Simulation summary

We ran HSE06-D3(BJ)//r²SCAN+rVV10 with a ωB97M-V cluster correction on the reaction Ge-O-H* + SiH(NMe2)3 → Ge-O-SiH(NMe2)2* + HNMe2 (next cycle's ligand exchange; following O-H* + GeCl4 → O-GeCl3* + HCl and then O-GeCl3* + H2O → O-GeCl2(OH)* + HCl and then O-GeCl2(OH)* + H2O → O-GeCl(OH)2* + HCl and then O-GeCl(OH)2* + H2O → O-Ge(OH)3* + HCl; the grafted Ge is bonded to one O of the surface) on α-cristobalite SiO2(101) with 4.9 single silanols per nm² (1.63 nm² cell) (remark: not checked against measurements) and found that its adsorption energy before reaction (negative if bound) is -1.21 eV, its reaction energy (from the separated reactants to the separated products) is -1.09 eV, its reaction energy (from the separated reactants to the adsorbed products, before desorption) is -1.61 eV and its desorption energy of the gaseous product is 0.52 eV.